DFT results

According to HSE06, N on O's site next to a vacancy of In in InGaZnO4 [P2/m] (with its cations ordered, in its lowest form at each charge) (remark: depends on the cell's size; the supercell may bias an open shell's anisotropy; not checked against measurements) has a transition level above the valence band top at a hydrostatic volume change of -1.5% (+2/+1) of 2.217 eV, a transition level above the valence band top at +2% biaxial strain in the (001) plane (+2/+1) of 2.156 eV and a transition level above the valence band top at +1% strain under uniaxial stress along [100] (+2/+1) of 2.325 eV.